DFT results

## α-cristobalite SiO₂(101) surface with 2.4 trimethylsiloxy and 2.4 OH groups per nm², band of the Si-O stretch of OH bonded to Si (mixed with the motion of the slab's own bonds; 4 modes per cell), simulation cell of 1.6 nm²
r2SCAN+rVV10 results
remark: one of several forms of this termination
contribution of the assigned motion to the band: 77 %